{"formula": "ordered Cd0.5Zn0.5O", "sg": "Cm", "case": "(010) surface plane, 8.6 Å thick", "xc": "DFT-PBE", "γ_surf [J m-2]": 0.72}
{"formula": "Ni6InAs", "sg": "P4/mmm", "xc": "WC", "density of states within about 0.4 eV of the Fermi energy [states/eV per atom]": 0.784}
{"formula": "ordered Zr0.25Ti0.75Re2", "sg": "P3m1", "xc": "AM05", "remark": "doubtful: it includes the strain energy of another functional's geometry", "energy of mixing ΔE_mix (reference states: ZrRe2 and TiRe2, both in space group P63/mmc) [meV/atom]": 3.486}
{"formula": "Cd2HgSeTe2", "sg": "P3m1", "case": "(11-20) surface plane, 6.7 Å thick", "xc": "DFT-PBE", "ionization potential [eV]": 5.19}
{"formula": "PbSnTe2", "sg": "P4/mmm", "case": "(110) surface, 19.4 Å film", "xc": "PW91", "CBM depth below vacuum [eV]": 3.73}
{"formula": "HgZnSeTe", "sg": "P3m1", "xc": "DFT-PBEsol", "cell length a [angstrom]": 4.279, "lattice constant c [angstrom]": 7.147, "density [g/cm^3]": 6.925, "mean distance to the closest neighbouring atom [angstrom]": 2.593, "average distance d_avg from Hg to the 4 nearest atoms [angstrom]": 2.727}
{"formula": "HfZr2N3", "sg": "P-3m1", "case": "Cl_N (next to 3 Hf and 3 Zr), 1/12 substitution", "xc": "DFT-PBEsol", "density of states within about 0.4 eV of the Fermi energy [states/eV per atom]": 0.332}
{"formula": "SrAlGeH", "sg": "P3m1", "xc": "HSE06@PBE", "calculated minimum direct band gap [eV]": 1.728}